Simulation summary

According to LAK on r2SCAN geometries, Ti-doped 4H-SiC (P6₃mc, 1.56% of C sites substituted, 7.6×10²⁰ cm⁻³) (periodically repeated neutral dopants, k site coordinated by 4 Si, r2SCAN lattice constants of the pristine host, site symmetry m, no SOC) (remark: not checked against measurements) has a computed mean energy of the lowest impurity band in the gap (above the valence band edge) of 1.13 eV, a computed bottom of the lowest impurity band in the gap (above the valence band edge) of 1.00 eV, a computed top of the lowest impurity band in the gap (above the valence band edge) of 1.27 eV, a filling of the lowest impurity band in the gap of 100 %, a share on Ti of the lowest impurity band in the gap of 45 % and a share on Ti's neighbors of the lowest impurity band in the gap of 24 %.
According to DFT-r2SCAN, the monoclinic β polymorph of Ga2O3 (C2/m) with O-site I doping (site fraction 5.56%, dopant density 3.2×10²¹/cm³) (periodic array of neutral dopants, site next to 3 Ga (1 tetrahedral), undoped r2SCAN lattice, no SOC) (remark: not checked against measurements; the valence band edge is ill-defined) has a computed mean energy of the lowest impurity band in the gap (above the valence band edge) of 0.18 eV, a computed bottom of the lowest impurity band in the gap (above the valence band edge) of -0.36 eV, a computed top of the lowest impurity band in the gap (above the valence band edge) of 0.60 eV, a filling of the lowest impurity band in the gap of 100 %, a share on I of the lowest impurity band in the gap of 33 % and a share on I's neighbors of the lowest impurity band in the gap of 6 %.